The initial uptake of MoCl5 after the inhibitor 3-hexyne (100 Pa; a full layer wherever it stays) on Mo native oxide (a-MoO3 model, OH density 4.1 nm⁻²) versus a-SiO2 (OH density 4.1 nm⁻²) (precursor gas at 10 Pa) was studied in transition-state theory on rev-vdW-DF2//r²SCAN+rVV10 (no better than guessing on published processes) (remark: this method missed its lab check on sticking probabilities; first steps on ideal surfaces, not a film's selectivity; one patch of a glass that a learned potential made; the limits are for a further step that takes 1 s or no time; the slab has a lower form; this approach missed its lab check on selectivity; uptake on SiO2 may be too low; uptake on oxidised Mo is rough), where its lower limit of log10 of the uptake rate on oxidised Mo over that on SiO2 (250 °C) equals -1.5, its lower limit of log10 of the uptake rate on oxidised Mo over that on SiO2 (400 °C) equals -1.1, its lower limit of log10 of the uptake rate on oxidised Mo over that on SiO2 (550 °C) equals -0.9, its upper limit of log10 of the uptake rate on oxidised Mo over that on SiO2 (250 °C) equals 1.9, its upper limit of log10 of the uptake rate on oxidised Mo over that on SiO2 (400 °C) equals 2.2 and its upper limit of log10 of the uptake rate on oxidised Mo over that on SiO2 (550 °C) equals 2.0.